DFT results

Within r2SCAN, YScZn6 intermetallic (P4/mmm, tetragonal) is found to have an intraband plasma frequency of 5.56 eV, a root mean square (RMS) electron velocity on the Fermi surface of 8.36 ×10⁵ m/s, a product of resistivity and mean free path of 13.6 ×10⁻¹⁶ Ω m², a lowest Drude plasma frequency of 5.54 eV, a largest principal value of ω_p of 5.58 eV and a ρ × λ (best axis) of 13.3 ×10⁻¹⁶ Ω m². Cs2RbAg2F7 (I4/mmm) was studied in r2SCAN, where its intraband plasma frequency equals 2.20 eV, its root mean square (RMS) electron velocity on the Fermi surface equals 4.06 ×10⁵ m/s, its product of resistivity and mean free path equals 41.7 ×10⁻¹⁶ Ω m², its lowest Drude plasma frequency equals 0.06 eV, its largest principal value of ω_p equals 2.69 eV and its ρ × λ (best axis) equals 27.8 ×10⁻¹⁶ Ω m². Within r2SCAN+rVV10, Y6Sb2Te3S (C2/m) is found to have an intraband plasma frequency of 2.44 eV, a root mean square (RMS) electron velocity on the Fermi surface of 4.57 ×10⁵ m/s, a product of resistivity and mean free path of 39.8 ×10⁻¹⁶ Ω m², a lowest Drude plasma frequency of 1.80 eV, a largest principal value of ω_p of 3.12 eV and a ρ × λ (best axis) of 24.9 ×10⁻¹⁶ Ω m². Within r2SCAN, NbFeGe (niobium iron germanide) (Pnma, orthorhombic) is found to have an intraband plasma frequency of 2.25 eV, a root mean square (RMS) electron velocity on the Fermi surface of 2.45 ×10⁵ m/s, a product of resistivity and mean free path of 25.8 ×10⁻¹⁶ Ω m², a lowest Drude plasma frequency of 2.13 eV, a largest principal value of ω_p of 2.36 eV and a ρ × λ (best axis) of 24.4 ×10⁻¹⁶ Ω m².